DFT results

compound	symmetry	method	result
Sr2Cu2Ga	C2/c	r²SCAN	ε_1 at 633 nm -7.3; Im(ε) at 633 nm 14
C10H6N8	P21/c	r2SCAN+rVV10	enthalpy of formation 0.22 eV/atom
Zn2InGa2	I4/mmm	r²SCAN	V/N 18.5 Å^3/atom
CaRh3GaGe	P-6m2	r²SCAN	CIELAB lightness 84; redness (a*) -4; CIELAB yellow-blue coordinate b* 12; C* 13
YScRuO6	P-31c	r²SCAN	modulus of rigidity (G) 66.5 GPa; Young's modulus (Y) 174 GPa; Poisson's ratio 0.31; mass per unit volume 4.85 g/cm³; modulus of hydrostatic compression 146 GPa; elastic anisotropy index Aᵁ 0.60
Mn2Nb3VO12	Pc	r2SCAN+U	O 2p orbital occupancy per atom 4.9; occupied O 2p band center relative to the valence band maximum -3.67 eV
WMnFe	Imma	r²SCAN	average Bader charge of W 0.18 e; average Bader charge of Mn 0.08 e; average Bader charge of Fe -0.26 e
MgRhIrIn	F-43m	r²SCAN	density of electronic states at ε_F 0.29 per eV per atom
C12H38CuO14S8	P-1	r2SCAN+rVV10	average Bader charge of Cu 1.28 e; average Bader charge of H 0.12 e; average Bader charge of C -0.22 e; average Bader charge of O -1.36 e; average Bader charge of S 1.95 e
MgFeSiO4	Pnma	r2SCAN+U	stiffness coefficient c44 52.4 GPa; stiffness coefficient c55 76.9 GPa; stiffness coefficient c66 62.3 GPa
LiNbPt6	P4/mmm	r²SCAN	Nb 4d PDOS at E_F (states/eV/Nb atom) 0.34; Pt 5d PDOS at E_F (states/eV/Pt atom) 0.75
Zr4RhPd	P4/mmm	r²SCAN	ħω_p 4.04 eV; rms electron group velocity at E_F 4.01 ×10⁵ m/s; ρ_0λ product 13.2 ×10⁻¹⁶ Ω m²; minimum plasma frequency 3.34 eV; max. plasma freq. 4.34 eV; ρλ product along the best axis 11.7 ×10⁻¹⁶ Ω m²
CdI	P-3m1	r2SCAN+rVV10	average Bader charge of Cd 0.45 e; average Bader charge of I -0.45 e
K2TiF6	Fm-3m	r²SCAN	K 3p orbital occupancy per atom 6.0; occupied K 3p band center relative to the valence band maximum -9.14 eV; Ti 3d orbital occupancy per atom 1.8; occupied Ti 3d band center relative to the valence band maximum -2.31 eV; F 2p orbital occupancy per atom 5.6; occupied F 2p band center relative to the valence band maximum -1.14 eV
ZrMn6GaSn5	P-6m2	r²SCAN	modulus of rigidity (G) 55.1 GPa; Young's modulus (Y) 131 GPa; Poisson's ratio 0.19; mass per unit volume 7.63 g/cm³; modulus of hydrostatic compression 69.5 GPa; elastic anisotropy index Aᵁ 0.06
NiCuZn	I4mm	r²SCAN	EFG tensor eigenvalue V_zz for Ni 1.66 ×10²¹ V/m²; asymmetry parameter of the electric field gradient at Ni 0.00; abs(C_Q) for Ni 6.51 MHz; highest ν_NQR(Ni) 3.26 MHz; EFG tensor eigenvalue V_zz for Cu 1.21 ×10²¹ V/m²; asymmetry parameter of the electric field gradient at Cu 0.00